## gaseous BMeI2, name: diiodo(methyl)borane
G0W0@ωB97X-D3(BJ)//ωB97X-D3(BJ) results
remark: not checked against measurements
binding energy of the occupied level numbered 9 from the HOMO, degenerate sets counted once: 21.1 eV
binding energy of the occupied level numbered 10 from the HOMO, degenerate sets counted once: 22.0 eV
binding energy of the occupied level numbered 11 from the HOMO, degenerate sets counted once: 23.3 eV